Calculated properties

formula & space group & method & remark & energy of mixing from LaZrBi and LaZrPb in the P4/nmm structure [meV/atom] \\
\hline
orthorhombic BiLa$_{2}$PbZr$_{2}$ & No. 74 & r²SCAN+SOC & doubtful: it includes the strain energy of another functional's geometry & -3.612 \\